Calculated properties

Q: What does r2SCAN on HSE06 geometries give for beryllium on the silicon site neighboring titanium on the silicon site (Be_Si–Ti_Si) in 4H-SiC (4H polytype, charge -1, spin 1/2, on the hexagonal site of Si and the quasi-cubic site of Si, about C1 symmetry, nucleus: Si with 4 C at 1.86 to 1.90 Å, 1.86 Å from the atom with the most spin, the highest in isotropic coupling's size of 3 such) (remark: the isotropic part lacks core polarization)?
A: The isotropic hyperfine interaction with the ²⁹Si nucleus is 25.6 MHz and the axial spin-dipolar term b of the ²⁹Si A-tensor (A∥ = a_iso + 2b) is -0.81 MHz.

Q: What does r2SCAN on HSE06 geometries give for a gold substitutional neighboring a bismuth substitutional (Au_Si–Bi_Si) in Si (charge -1, spin 1/2, about C1 symmetry, nucleus: Si with 3 Si at 2.32 to 2.36 Å and 1 Au at 2.37 Å, 3.91 Å from the atom with the most spin) (remark: the isotropic part lacks core polarization)?
A: The isotropic hyperfine interaction with the ²⁹Si nucleus is -80.7 MHz and the axial spin-dipolar term b of the ²⁹Si A-tensor (A∥ = a_iso + 2b) is -19.9 MHz.